First-principles data

tetragonal Fe₆GaTa (space group P4/mmm, No. 123) | GGA-PBEsol | net magnetic moment μ: 1.4 Bohr magnetons per atom
trigonal Bi₂Cd (space group P3̄m1, No. 164) | r²SCAN | lowest zone-center optical phonon frequency (negative if imaginary): 42.55 1/cm
tetragonal Mo₅Ni₄ (space group I4/mmm, No. 139), +1% [110] uniaxial strain | PET-OMat-S (machine-learned potential) | E_strain: 0.515 meV/atom | uniaxial stress (tension positive): 1.248 GPa
rhombohedral F₆NiSb (space group R3̄, No. 148), at 3 GPa | r²SCAN | density of states N(E) averaged over approximately E_F ± 0.2 eV: 0.245 states/eV per atom | spin polarization near E_F: -80.07 % | largest single-site spin moment (m_max): 1.660 Bohr magnetons
Pb3GeO5 (space group P-43m) | AK13 | conduction-band effective mass: 0.29 mₑ
CsPbCO3H (space group P-6m2), at 1.5 GPa | r²SCAN | conduction-band effective mass: 0.18 mₑ
tetragonal Au₃Ba₂Ga₄Pd (space group P4̄m2, No. 115) | r²SCAN | E_f: -0.7 eV atom⁻¹
monoclinic HgK₂Se₂ (space group C2/m, No. 12) | PET-OMat-S (machine-learned potential) | K_0: 12 GPa